| Formula | Case | Method | Remark | Result |
|---|---|---|---|---|
| amorphous InGaZnO4 | O atom (bonded to 2 In and 1 Ga; 3.48 Å from the defect) at interstitial H (charge -1; as a hydroxyl; nearest metals Zn at 2.6 Å, Zn at 2.7 Å, In at 2.7 Å, In at 2.9 Å and Zn at 3.4 Å) | LAK on r²SCAN geometries | such values missed their lab check; a learned potential made the glass; it may ionize in a larger cell; metals trap two of the electrons, and in HSE06 such forms are almost never as stable as charge +1 | ¹⁷O quadrupole coupling constant (C_Q) 5.44 MHz |
| a-In–Ga–Zn–O with cation ratio In:Ga:Zn = 1:1:4 | O atom (bonded to 4 Zn at 1.95 to 2.01 Å), pristine structure from quench run 1 | LAK on r²SCAN geometries | such values missed their lab check; a learned potential made the glass; the sign means little, as η is near 1 | ¹⁷O quadrupole coupling constant (C_Q) 2.32 MHz |
| amorphous In-Ga-Zn oxide (In:Ga:Zn = 2:1:2) | O atom (bonded to 2 In and 2 Zn at 2.06 to 2.23 Å), defect-free, quenched sample 3 | LAK on r²SCAN geometries | such values missed their lab check; a learned potential made the glass | ¹⁷O quadrupole coupling constant (C_Q) 2.45 MHz |
| amorphous In-Ga-Zn oxide (In:Ga:Zn = 3:1:2) | O atom (bonded to 1 In, 1 Ga and 1 Zn; 2.71 Å from the defect) at an O vacancy holding one H (charge -1; as H on metal; the missing O was bonded to 1 In, 1 Ga and 2 Zn; nearest metals Zn at 1.9 Å, Ga at 1.9 Å, Zn at 2.4 Å, In at 3.2 Å and Ga at 3.4 Å) | HSE06 on r²SCAN geometries | such values missed their lab check; a learned potential made the glass; it may ionize in a larger cell; metals trap two of the electrons, and in HSE06 such forms are almost never as stable as charge +1 | ¹⁷O quadrupole coupling constant (C_Q) 5.77 MHz |
| non-crystalline In2O3 | O atom (bonded to 4 In; 3.37 Å from the defect) at an O vacancy (charge 0; the missing O was bonded to 4 In; nearest metals In at 1.6 Å, In at 1.8 Å, In at 2.4 Å, In at 2.5 Å and In at 3.7 Å) | DFT (r2SCAN) | such values missed their lab check; a learned potential made the glass | ¹⁷O quadrupole coupling constant (C_Q) 2.65 MHz; asymmetry parameter of the nuclear quadrupole interaction 0.66 |
| amorphous Ga2O3 | O atom (bonded to 3 Ga at 1.81 to 2.05 Å), defect-free, quenched sample 3 | HSE06 on r²SCAN geometries | such values missed their lab check; a learned potential made the glass | ¹⁷O quadrupole coupling constant (C_Q) 5.11 MHz |
| a-In–Ga–Zn–O with cation ratio In:Ga:Zn = 4:2:3 | O atom (bonded to 2 In and 2 Ga; 3.48 Å from the defect) at an O vacancy holding one H (charge -1; as H on metal; the missing O was bonded to 3 In and 1 Zn; nearest metals In at 2.2 Å, In at 2.2 Å, Zn at 2.3 Å, In at 2.3 Å and Ga at 3.2 Å) | HSE06 on r²SCAN geometries | such values missed their lab check; a learned potential made the glass; it may ionize in a larger cell; metals trap two of the electrons, and in HSE06 such forms are almost never as stable as charge +1 | ¹⁷O quadrupole coupling constant (C_Q) 3.64 MHz |
| a-In–Ga–Zn–O with cation ratio In:Ga:Zn = 4:1:1 | O atom (bonded to 3 In and 1 Ga; 3.37 Å from the defect) at an O vacancy (charge +2; the missing O was bonded to 3 In and 1 Zn; nearest metals In at 2.4 Å, In at 2.4 Å, In at 2.5 Å, Zn at 2.5 Å and Zn at 3.2 Å) | HSE06 on r²SCAN geometries | such values missed their lab check; a learned potential made the glass | ¹⁷O quadrupole coupling constant (C_Q) 2.49 MHz |
| a-In–Ga–Zn–O with cation ratio In:Ga:Zn = 5:1:3 | O atom (of a hydroxyl; neighbours Ga at 1.90 Å (which has 4 O), Zn at 1.99 Å (4 O); H at 0.966 Å; 0.97 Å from the defect) at interstitial H (charge +1; as a hydroxyl; nearest metals Ga at 2.4 Å, Zn at 2.5 Å, Zn at 2.6 Å, Zn at 3.1 Å and Ga at 3.2 Å) | HSE06 on r²SCAN geometries | such values missed their lab check; a learned potential made the glass; includes a lasting rearrangement of the glass; the sign means little, as η is near 1 | ¹⁷O quadrupole coupling constant (C_Q) 7.22 MHz; asymmetry parameter of the nuclear quadrupole interaction 0.96 |
| a-In–Ga–Zn–O with cation ratio In:Ga:Zn = 2:3:1 | O atom (bonded to 1 In and 2 Ga; 2.98 Å from the defect) at an O vacancy holding one H (charge -1; as H on metal; the missing O was bonded to 1 In and 2 Ga; nearest metals Ga at 1.6 Å, Ga at 2.2 Å, In at 2.5 Å, Ga at 2.7 Å and Ga at 3.5 Å) | DFT (r2SCAN) | such values missed their lab check; a learned potential made the glass; it may ionize in a larger cell; metals trap two of the electrons, and in HSE06 such forms are almost never as stable as charge +1 | ¹⁷O quadrupole coupling constant (C_Q) 4.95 MHz; asymmetry parameter of the nuclear quadrupole interaction 0.81 |
| a-In–Ga–Zn–O with cation ratio In:Ga:Zn = 1:3:2 | O atom (bonded to 2 Ga and 1 Zn at 1.84 to 1.99 Å), pristine structure from quench run 7 | r²SCAN with semicore states | such values missed their lab check; a learned potential made the glass | ¹⁷O quadrupole coupling constant (C_Q) 5.47 MHz |
| a-In–Ga–Zn–O with cation ratio In:Ga:Zn = 1:1:2 | O atom (bonded to 1 Ga and 3 Zn; 2.87 Å from the defect) at an O vacancy (charge 0; the missing O was bonded to 2 Ga and 1 Zn; nearest metals Ga at 1.4 Å, Ga at 1.4 Å, Zn at 2.1 Å, In at 3.1 Å and Zn at 3.2 Å) | LAK on r²SCAN geometries | such values missed their lab check; a learned potential made the glass | ¹⁷O quadrupole coupling constant (C_Q) -2.54 MHz |